Simulation summary

Crystal & Symmetry & Method & Second-order elastic constant C$_{44}$ [GPa] & Isotropic Poisson ratio (VRH) & Polycrystalline longitudinal sound velocity [km s⁻¹] & Polycrystalline shear wave velocity [km s⁻¹] & Debye temperature derived from elastic moduli [K] \\
\hline
rhombohedral Pt$_{2}$Cu$_{3}$Ga$_{2}$ & R3m & PET-OMAD-S (machine-learned potential) & 41.54 & 0.361 & 4.144 & 1.932 & 271.4 \\